Compound; Space group; Theory; Remark; Theoretical band-gap energy [eV]; expt.
CaCd3O4; Cmmm; r²SCANh; -; 1.54; -
AuAl; P21/m; PBEsol; -; 0.00; band gap = 0 eV (monoclinic B31, metallic, no gap)
MgZn2P2; P-3m1; HSE06; -; 1.24; -
zinc-blende BeSe; F-43m; DD-r²SCANH with spin-orbit coupling; -; 3.92; band gap = 4.0 eV
Mg14AlBi; P-6m2; r2SCAN; -; 0.00; -
chalcopyrite CdSnAs2; I-42d; r²SCAN+rVV10; -; 0.00; band gap = 0.26 eV (chalcopyrite)
Ag2HgGeSe2S2; C2; HSE06; -; 0.93; -
LiBa4CuO4(CO3)2; I-42m; HSE06; -; 2.75; -
CaLaGe3; Fmmm; PBEsol; -; 0.00; -
K3V3O8; P-3m1; HSE06; -; 2.73; -
Ca3MgSe4; Cmmm; HSE06; -; 3.11; -
Te2SeO7; Pmn21; HSEsol; -; 4.51; -
Sb4(P2Se6)3; P21/c; HSE06; -; 2.07; -
BiCdO3; R3; HSE06; -; 1.78; -
triclinic CaSi2O5; -; DD-RSH-CAM; -; 8.97; -
Ba4SbCl5; Immm; HSEsol; -; 1.83; -
Mg5Te4S; I-4m2; HSE06; -; 3.06; -
SrSbSe2F; P4/nmm; HSE06; without spin-orbit coupling; 0.14; -
Ti3Ga2N; P4132; HSE06; -; 0.00; -
CuAlGeTe4; I-4; HSE06; -; 0.86; -
CaNb2O4; Pbcm; HSE06; -; 2.14; -
SnVO(PO4); P-1; r²SCAN+U; -; 1.12; -
Sr4Ir2O9; P-3m1; r2SCAN; -; 0.00; -
Be5Te3Se2; I-4m2; r2SCAN; -; 2.34; -